- non-crystalline InGaZnO₄, O atom (bonded to 1 In, 1 Ga and 1 Zn; 3.77 Å from the defect) at interstitial H (charge -1; as H on metal; nearest metals Zn at 1.8 Å, In at 2.0 Å, Ga at 2.8 Å, Ga at 3.1 Å and In at 3.2 Å): HSE06 on r2SCAN geometries (remark: such values missed their lab check; a learned potential made the glass; usually not the lowest form at this charge; the sign means little, as η is near 1) NQCC C_Q for ¹⁷O -3.63 MHz